First-principles data

At the HSEsol level, a (11-20)-oriented KCrO2 surface in P6_3/mmc (6.1 Å film) (remark: not the ground state) shows an electron affinity of 0.82 eV.
According to HISS, a neutral Ir-on-Al antisite in Ir3InAl2 in P4/mmm (24-atom cell) has a density of states within about 0.4 eV of the Fermi level of 0.239 states/eV per atom.
According to DFT-HSE06, a neutral Lu self-interstitial in LuF3 in Pm-3m (32-atom cell) (remark: doubtful: the result may have an error that comes from the set-up or the analysis) has a largest spin moment on one atom of 0.107 μB.
At the rev-vdW-DF2 level, Zr2PtS6 in C2/m shows a mean electron mass of 1.00 m_e.
According to DFT-r2SCAN, a two-dimensional crystal of WSnS2Se2 has a density of states within about 0.4 eV of the Fermi level of 0.331 states/eV per atom.
At the DFT-r2SCAN level, Pb incorporated on the Li sublattice in LiCd2GaSe4 in I-4 (1 in 4) shows a substitution energy of 3.42 eV.
At the DFT-PBEsol level, a (100)-oriented CdZn4S3Se2 surface in I-4m2 (7.8 Å film) shows an ionization energy of 5.55 eV.
At the DFT-HSE06 level, Fe2Bi3SbF16 in Cm shows a volume of 15.1 Å³/atom.
At the DFT-r2SCAN level, MnFeAl2 in I-4m2 (remark: doubtful: it includes the strain energy of another functional's geometry) shows an energy of formation of -0.27 eV/atom.
According to DFT-PBEsol, As incorporated on the P sublattice (6-fold site) in TiCr6P4 in P-6m2 (12.5% As) has a density of states within about 0.4 eV of the Fermi level of 0.981 states/eV per atom.
According to DFT-HSE06, the neutral O vacancy (4-fold site) in BaPbHgO2Br2 in Cm (28-atom cell, from the pure elements) has a defect formation energy of 2.49 eV.
According to MACE-MPA-0 (machine-learned potential), Na substituting for Sr in SrCa7 in Fm-3m (1 in 4) has a substitution energy of 0.14 eV.
At the DFT-PBEsol level, Na2ZnSiSe4 in I-4 shows an elastic constant C44 of 16.94 GPa.
At the HISS level, a sheet of MoTlOI4 in C2 (3 layers) (remark: not the ground state) shows a net moment of 0.14 μB/atom.
At the HSE06+D3 level, a two-dimensional crystal of Sb2SeTe2 in P2_1/m (2 layers) shows an electron affinity of 4.32 eV.
According to DFT-r2SCAN, a neutral Fe interstitial in rock-salt InAs in Fm-3m (32-atom cell, In-rich) (remark: doubtful) has a defect formation energy of -0.56 eV.
According to HSE06+D3(BJ), P incorporated on the Se sublattice in Sb2Se2Te in R-3m (1 in 14) (remark: doubtful: the k-mesh, or the interpolation on it, may be too coarse) has a computed widest gap near the Fermi level of 0.631 eV.
According to DFT-HSE06, Zn incorporated on the Pd sublattice (13-fold site) in Pd3Au2Al in Cmmm (8.33% Zn) has a density of states within about 0.4 eV of the Fermi level of 0.226 states/eV per atom.
At the DFT-PBEsol level, a (001)-oriented Ti5Ru6Sb surface in Immm (6.5 Å film) shows a computed band gap of 0.00 eV.
At the PBEsol+D3(BJ) level, a neutral Cs self-interstitial in CsLiHgSe2 in C2/m (30-atom cell) shows a computed widest gap near the Fermi level of 1.780 eV and a computed gap between filled and empty levels of 0.000 eV.
According to DFT-r2SCAN, TaCu3Zn2 in P4/mmm has a density of states within about 0.4 eV of the Fermi level of 0.392 states/eV per atom.
At the DFT-r2SCAN level, TaW3Se6Te2 in Pmm2 shows a density of states within about 0.4 eV of the Fermi level of 0.231 states/eV per atom.
According to MACE-MPA-0 (machine-learned potential), Hf4AlP in I422 has a bulk modulus of 148 GPa.
According to MS2, RhAs2 in P2_1/c has a computed band gap of 0.46 eV. Measurements on it find an optical gap of 1.15 eV (powder, 298 K, diffuse reflectance).